mBEEF gives a (11-20)-oriented surface of rhombohedral GeSi8C (R3m, #160) (t_film = 7.4 Å) a density of electronic states g(E) within roughly 0.2 eV on either side of the Fermi level of 0.175 states/eV per atom.
optPBE-vdW predicts that a (10-10)-oriented film of Nb6CN2 (roughly 9 angstroms thick, using the ordered phase's crystallographic axes, outermost niobium atoms replaced by tungsten) has a density of electronic states g(E) within roughly 0.2 eV on either side of the Fermi level of 0.635 states/eV per atom.
r2SCAN predicts that the (110) surface of Mn2NiAl3 (P4/mmm) (5.9 Å film) has a density of electronic states g(E) within roughly 0.2 eV on either side of the Fermi level of 0.550 states/eV per atom and a maximum local spin moment of 3.882 μ_B.
HSE06 gives monoclinic ordered Hf1.5Zr0.5CN (C2/m, #12) a density of electronic states g(E) within roughly 0.2 eV on either side of the Fermi level of 0.196 states/eV per atom.
HSEsol gives the (110) surface of MgSc2Zn (P4mm) (11.1 Å film) a density of electronic states g(E) within roughly 0.2 eV on either side of the Fermi level of 0.709 states/eV per atom.
HSE12s gives a (110)-oriented surface of monoclinic AlAu6Pd2 (C2/m, #12) (t_film = 5.8 Å) (remark: doubtful) a density of electronic states g(E) within roughly 0.2 eV on either side of the Fermi level of 0.228 states/eV per atom.
PBEsol predicts that a (11-20)-oriented surface of rhombohedral AlZnSrBa (R3m, #160) (t_film = 8.9 Å) has a density of electronic states g(E) within roughly 0.2 eV on either side of the Fermi level of 1.203 states/eV per atom.
optPBE-vdW predicts that a (110)-oriented surface of monoclinic Sc6As2S (C2/m, #12) (t_film = 3.5 Å) has a density of electronic states g(E) within roughly 0.2 eV on either side of the Fermi level of 1.603 states/eV per atom.
r2SCAN+SOC gives a (100)-oriented surface of tetragonal Al2AuZr2 (P4/mbm, #127) (t_film = 13.1 Å) a density of electronic states g(E) within roughly 0.2 eV on either side of the Fermi level of 0.479 states/eV per atom.
r2SCAN+rVV10 predicts that tetragonal BiTeS2O (P4/nmm, #129) has a density of electronic states g(E) within roughly 0.2 eV on either side of the Fermi level of 0.159 states/eV per atom.
LDA gives a (10-11)-oriented film of In4Rh2Ir (roughly 8 angstroms thick, using the ordered phase's crystallographic axes, outermost indium atoms replaced by gallium) a density of electronic states g(E) within roughly 0.2 eV on either side of the Fermi level of 0.511 states/eV per atom.
r2SCAN+SOC gives a (100)-oriented surface of tetragonal Ru2MgGe2 (I4/mmm, #139) (t_film = 4.2 Å) (remark: doubtful) a density of electronic states g(E) within roughly 0.2 eV on either side of the Fermi level of 1.050 states/eV per atom.